- 2H β-gallium selenide, temperature: 300, bands: hse06, carriers: holes, doping: 19: strained cells' levels (r2SCAN, without spin-orbit coupling) holes' deformation potential 3.3 eV
- barium copper sulfide BaCu<sub>4</sub>S<sub>4</sub> in I4/m: r2SCAN+rVV10 volume 18.6 Å³/atom
- Ir3Ni2Tb in No. 191: linear response in r2SCAN electron-phonon coupling λ 0.56
- hafnium nitride Hf<sub>3</sub>N in P6<sub>3</sub>22: r2SCAN+rVV10 shear modulus 87 GPa, Young's modulus 222 GPa
- intermetallic Co<sub>5</sub>Ni<sub>3</sub>Al<sub>18</sub> in Cm: DFT-r2SCAN net moment 0.00 μB/atom
- calcium tin oxide Ca<sub>2</sub>Sn<sub>3</sub>O<sub>8</sub> in C2/m: Meep, on r2SCAN with the gap of HSE06 wire-grid extinction ratio at 248 nm 1.9 dB, wire-grid transmittance at 248 nm 92 %
- AgCd<sub>2</sub>BO<sub>4</sub> in I-42m: DFT-HSE06 net moment 0.00 μB/atom
- mercury cadmium zinc selenide Hg<sub>2</sub>Cd<sub>2</sub>ZnSe<sub>5</sub> in C2: HSEsol energy of formation -0.59 eV/atom
- AlAsO3 in R-3, (0001) surface: DFT-r2SCAN ionization energy 6.00 eV
- silver magnesium gallium telluride AgMg<sub>2</sub>GaTe<sub>4</sub> in I-42m: DFT-r2SCAN bulk modulus 41 GPa
- VO in Pmmn: DFT-HSE06 free path beyond which half of the heat is carried at 300 K by the Boltzmann equation in HSE06 69.8 nm, share of the heat-carrying phonons' scattering that is by four-phonon collisions at 300 K by the Boltzmann equation in HSE06 6.4 %, rise in the lattice thermal conductivity in HSE06 at 300 K with one isotope of each element 0.07 %
- potassium terbium zinc telluride KTbZnTe<sub>3</sub> in Cmcm, (010) facet: r2SCAN+rVV10 (remark: 4f levels left out) ionization energy 3.52 eV
- CdAlSbS in R3m: DFT-HSE06 complexity factor of the electrons in HSE06 1, electron mass in HSE06, in the lightest direction 0.14 mₑ, electron mass in HSE06, in the heaviest direction 0.21 mₑ, least vertical distance from the electrons' band to the next, near its edge, in HSE06 1.77 eV, assured complexity factor of the electrons in HSE06 1, assured density-of-states mass of the electrons in HSE06 0.18 mₑ
- Ag<sub>2</sub>HgGeSe<sub>3</sub>S in P1: r2SCANh net moment 0.00 μB/atom
- intermetallic Na<sub>2</sub>HgPb in Cmcm: r2SCAN+rVV10 energy of formation -0.23 eV/atom
- lanthanum vanadium oxide La<sub>5</sub>V<sub>2</sub>O<sub>12</sub> in C2: r2SCAN+U (remark: the magnetic order is undecided) net moment 0.05 μB/atom